DFT results

P63/mmc Pt2Si3(10-10) on I4mm Pb2ZrTiO6(110) [perovskite (100)] by r2SCAN+rVV10 -> minimum distance across the interface d_min 1.68 angstrom, interface dipole barrier 1.39 eV
P31c Ge3N4(10-10) on F-43m AlAs(110) by r2SCAN+rVV10 with HSE06 band edges -> band offset VBM(Ge₃N₄) − VBM(AlAs) -0.52 eV, band offset CBM(Ge₃N₄) − CBM(AlAs) 1.32 eV
orthorhombic Nb₂B₃ (010)/orthorhombic AlGaN₂ (010) [wurtzite (10-10)] interface by r2SCAN+rVV10 with HSE06 band edges (remark: this method failed a lab check: a barrier's change between two metals on one substrate) -> electron barrier height 1.41 eV, hole barrier height 2.98 eV
cubic YPt₃ (110) deposited on cubic SiGe (110) by r2SCAN+rVV10 (remark: this method failed a lab check: work of separation) -> interface separation energy 3.90 J/m2